Compound  Space group  Case  Method  Remark  Result
AgBiS2  R-3m  electrons  r2SCAN + SOC  The undoped crystal's own electrons and holes change the coefficient by 10 μV/K or more up to 10¹⁹ per cm³ at 600 K and up to 10²⁰ at 900 K, and the second set's often at heavier doping and lower temperature too. Those values, of which some even have their sign reversed, hang on the gap, and on giving electrons and holes the same relaxation time. r2SCAN usually makes a gap too narrow. HSE06 gives these bands a gap of 0.67 eV  Seebeck coefficient at 600 K (doping 1e+18 per cm³) 4 μV/K; Seebeck coefficient at 600 K (doping 1e+19 per cm³) -278 μV/K; Seebeck coefficient at 600 K (doping 1e+20 per cm³) -147 μV/K; Seebeck coefficient at 600 K (doping 1e+21 per cm³) -63 μV/K
SnNa2TeO6  P21/c  n-type conduction  HSE06 + SOC  -  Seebeck coefficient at 600 K (doping 1e+18 per cm³) -477 μV/K; Seebeck coefficient at 600 K (doping 1e+19 per cm³) -282 μV/K; Seebeck coefficient at 600 K (doping 1e+20 per cm³) -113 μV/K
BeNa2B2O5  C2/c  hole transport  r2SCAN + SOC  The holes are so heavy that they may hop rather than move in bands, which the calculation assumes  Seebeck coefficient at 600 K (doping 1e+18 per cm³) 849 μV/K; Seebeck coefficient at 600 K (doping 1e+19 per cm³) 650 μV/K; Seebeck coefficient at 600 K (doping 1e+20 per cm³) 452 μV/K; Seebeck coefficient at 600 K (doping 1e+21 per cm³) 254 μV/K
BiP5  P21/m  n-type conduction  HSE06 + SOC  -  Seebeck coefficient at 600 K (doping 1e+18 per cm³) -16 μV/K; Seebeck coefficient at 600 K (doping 1e+19 per cm³) -21 μV/K; Seebeck coefficient at 600 K (doping 1e+20 per cm³) -66 μV/K; Seebeck coefficient at 600 K (doping 1e+21 per cm³) -60 μV/K
TaGaSr4O8  Cmmm  hole transport  r2SCAN + SOC  -  Seebeck coefficient at 600 K (doping 1e+18 per cm³) 738 μV/K; Seebeck coefficient at 600 K (doping 1e+19 per cm³) 540 μV/K; Seebeck coefficient at 600 K (doping 1e+20 per cm³) 343 μV/K; Seebeck coefficient at 600 K (doping 1e+21 per cm³) 158 μV/K
rock-salt YAs  Fm-3m  hole transport  HSE06 + SOC  -  Seebeck coefficient at 600 K (doping 1e+18 per cm³) -21 μV/K; Seebeck coefficient at 600 K (doping 1e+19 per cm³) -21 μV/K; Seebeck coefficient at 600 K (doping 1e+20 per cm³) -15 μV/K; Seebeck coefficient at 600 K (doping 1e+21 per cm³) 33 μV/K
KMgAsO4·6H2O  Pmn21  electrons  HSE06 + SOC  -  Seebeck coefficient at 600 K (doping 1e+18 per cm³) -499 μV/K; Seebeck coefficient at 600 K (doping 1e+19 per cm³) -304 μV/K; Seebeck coefficient at 600 K (doping 1e+20 per cm³) -128 μV/K
cubic K2SiF6  Fm-3m  holes  HSE06 + SOC  The holes are so heavy that they may hop rather than move in bands, which the calculation assumes  Seebeck coefficient at 600 K (doping 1e+18 per cm³) 894 μV/K; Seebeck coefficient at 600 K (doping 1e+19 per cm³) 696 μV/K; Seebeck coefficient at 600 K (doping 1e+20 per cm³) 497 μV/K; Seebeck coefficient at 600 K (doping 1e+21 per cm³) 298 μV/K
MoScLaO6  P312  hole transport  HSE06 + SOC  -  Seebeck coefficient at 600 K (doping 1e+18 per cm³) 791 μV/K; Seebeck coefficient at 600 K (doping 1e+19 per cm³) 593 μV/K; Seebeck coefficient at 600 K (doping 1e+20 per cm³) 395 μV/K; Seebeck coefficient at 600 K (doping 1e+21 per cm³) 201 μV/K
Sr6BiAlB6O18  R-3  n-type conduction  HSE06 + SOC  The electrons are so heavy that they may hop rather than move in bands, which the calculation assumes  Seebeck coefficient at 600 K (doping 1e+18 per cm³) -731 μV/K; Seebeck coefficient at 600 K (doping 1e+19 per cm³) -532 μV/K; Seebeck coefficient at 600 K (doping 1e+20 per cm³) -332 μV/K; Seebeck coefficient at 600 K (doping 1e+21 per cm³) -118 μV/K
LiInI4O12  P-1  hole transport  r2SCAN + SOC  The holes are so heavy that they may hop rather than move in bands, which the calculation assumes  Seebeck coefficient at 600 K (doping 1e+18 per cm³) 756 μV/K; Seebeck coefficient at 600 K (doping 1e+19 per cm³) 557 μV/K; Seebeck coefficient at 600 K (doping 1e+20 per cm³) 360 μV/K; Seebeck coefficient at 600 K (doping 1e+21 per cm³) 166 μV/K
HfYSbO6  P-31c  hole transport  r2SCAN + SOC  The holes are so heavy that they may hop rather than move in bands, which the calculation assumes  Seebeck coefficient at 600 K (doping 1e+18 per cm³) 872 μV/K; Seebeck coefficient at 600 K (doping 1e+19 per cm³) 674 μV/K; Seebeck coefficient at 600 K (doping 1e+20 per cm³) 475 μV/K; Seebeck coefficient at 600 K (doping 1e+21 per cm³) 276 μV/K
CdCuAgSiS4  I-4  n-type conduction  HSE06 + SOC  -  Seebeck coefficient at 600 K (doping 1e+18 per cm³) -395 μV/K; Seebeck coefficient at 600 K (doping 1e+19 per cm³) -206 μV/K; Seebeck coefficient at 600 K (doping 1e+20 per cm³) -68 μV/K
Ag6Te2Se  C2/m  hole transport  r2SCAN + SOC  The undoped crystal's own electrons and holes change the coefficient by 10 μV/K or more up to 10¹⁹ per cm³ at 300 K, up to 10²⁰ at 600 K and up to 10²⁰ at 900 K, and the second set's often at heavier doping and lower temperature too. Those values, of which some even have their sign reversed, hang on the gap, and on giving electrons and holes the same relaxation time. r2SCAN usually makes a gap too narrow. HSE06 gives these bands a gap of 0.07 eV  Seebeck coefficient at 600 K (doping 1e+18 per cm³) -46 μV/K; Seebeck coefficient at 600 K (doping 1e+19 per cm³) 31 μV/K; Seebeck coefficient at 600 K (doping 1e+20 per cm³) 167 μV/K; Seebeck coefficient at 600 K (doping 1e+21 per cm³) 71 μV/K
CuBiOTe  P4/nmm  hole transport  r2SCAN + SOC  The undoped crystal's own electrons and holes change the coefficient by 10 μV/K or more up to 10²⁰ per cm³ at 300 K, up to 10²⁰ at 600 K and up to 10²¹ at 900 K, and the second set's often at heavier doping and lower temperature too. Those values, of which some even have their sign reversed, hang on the overlap, and on giving electrons and holes the same relaxation time. r2SCAN can close a real gap. HSE06 gives these bands a gap of 0.20 eV  Seebeck coefficient at 600 K (doping 1e+18 per cm³) -10 μV/K; Seebeck coefficient at 600 K (doping 1e+19 per cm³) -5 μV/K; Seebeck coefficient at 600 K (doping 1e+20 per cm³) 48 μV/K; Seebeck coefficient at 600 K (doping 1e+21 per cm³) 98 μV/K
GaCd2CuS4  Cm  n-type conduction  r2SCAN + SOC  The undoped crystal's own electrons and holes change the coefficient by 10 μV/K or more up to 10¹⁸ per cm³ at 600 K and up to 10¹⁹ at 900 K, and the second set's often at heavier doping and lower temperature too. Those values hang on the gap, and on giving electrons and holes the same relaxation time. r2SCAN usually makes a gap too narrow. HSE06 gives these bands a gap of 1.13 eV  Seebeck coefficient at 600 K (doping 1e+18 per cm³) -184 μV/K; Seebeck coefficient at 600 K (doping 1e+19 per cm³) -165 μV/K; Seebeck coefficient at 600 K (doping 1e+20 per cm³) -66 μV/K
InScS3  Cmc21  hole transport  HSE06 + SOC  -  Seebeck coefficient at 600 K (doping 1e+18 per cm³) 562 μV/K; Seebeck coefficient at 600 K (doping 1e+19 per cm³) 365 μV/K; Seebeck coefficient at 600 K (doping 1e+20 per cm³) 178 μV/K; Seebeck coefficient at 600 K (doping 1e+21 per cm³) 65 μV/K
SrGeTeO6  P312  hole transport  r2SCAN + SOC  The holes are so heavy that they may hop rather than move in bands, which the calculation assumes  Seebeck coefficient at 600 K (doping 1e+18 per cm³) 880 μV/K; Seebeck coefficient at 600 K (doping 1e+19 per cm³) 682 μV/K; Seebeck coefficient at 600 K (doping 1e+20 per cm³) 483 μV/K; Seebeck coefficient at 600 K (doping 1e+21 per cm³) 285 μV/K
Bi3CaO6  R-3  hole transport  r2SCAN + SOC  The undoped crystal's own electrons and holes change the coefficient by 10 μV/K or more up to 10²¹ per cm³ at 300 K, up to 10²¹ at 600 K and up to 10²¹ at 900 K, and the second set's often at heavier doping and lower temperature too. Those values hang on the overlap, and on giving electrons and holes the same relaxation time. r2SCAN can close a real gap. HSE06 gives these bands no gap  Seebeck coefficient at 600 K (doping 1e+18 per cm³) 16 μV/K; Seebeck coefficient at 600 K (doping 1e+19 per cm³) 16 μV/K; Seebeck coefficient at 600 K (doping 1e+20 per cm³) 15 μV/K; Seebeck coefficient at 600 K (doping 1e+21 per cm³) 3 μV/K
Cu2GeO3  Imm2  hole transport  r2SCAN + SOC  The undoped crystal's own electrons and holes change the coefficient by 10 μV/K or more up to 10²⁰ per cm³ at 300 K, up to 10²¹ at 600 K and up to 10²¹ at 900 K, and the second set's often at heavier doping and lower temperature too. Those values, of which some even have their sign reversed, hang on the gap, and on giving electrons and holes the same relaxation time. r2SCAN can close a real gap. HSE06 gives these bands a gap of 1.30 eV  Seebeck coefficient at 600 K (doping 1e+18 per cm³) -81 μV/K; Seebeck coefficient at 600 K (doping 1e+19 per cm³) -78 μV/K; Seebeck coefficient at 600 K (doping 1e+20 per cm³) -28 μV/K; Seebeck coefficient at 600 K (doping 1e+21 per cm³) 142 μV/K
K3TaO8  I-42m  hole transport  r2SCAN + SOC  The holes are so heavy that they may hop rather than move in bands, which the calculation assumes  Seebeck coefficient at 600 K (doping 1e+18 per cm³) 796 μV/K; Seebeck coefficient at 600 K (doping 1e+19 per cm³) 598 μV/K; Seebeck coefficient at 600 K (doping 1e+20 per cm³) 400 μV/K; Seebeck coefficient at 600 K (doping 1e+21 per cm³) 202 μV/K
AlAgSiSe4  I-4  n-type conduction  r2SCAN + SOC  -  Seebeck coefficient at 600 K (doping 1e+18 per cm³) -471 μV/K; Seebeck coefficient at 600 K (doping 1e+19 per cm³) -283 μV/K; Seebeck coefficient at 600 K (doping 1e+20 per cm³) -150 μV/K; Seebeck coefficient at 600 K (doping 1e+21 per cm³) -83 μV/K
AgLa3SiS7  P63  n-type conduction  HSE06 + SOC  -  Seebeck coefficient at 600 K (doping 1e+18 per cm³) -615 μV/K; Seebeck coefficient at 600 K (doping 1e+19 per cm³) -416 μV/K; Seebeck coefficient at 600 K (doping 1e+20 per cm³) -219 μV/K; Seebeck coefficient at 600 K (doping 1e+21 per cm³) -35 μV/K
CsAlSiO4  Pna21  holes  HSE06 + SOC  -  Seebeck coefficient at 600 K (doping 1e+18 per cm³) 799 μV/K; Seebeck coefficient at 600 K (doping 1e+19 per cm³) 600 μV/K; Seebeck coefficient at 600 K (doping 1e+20 per cm³) 402 μV/K; Seebeck coefficient at 600 K (doping 1e+21 per cm³) 206 μV/K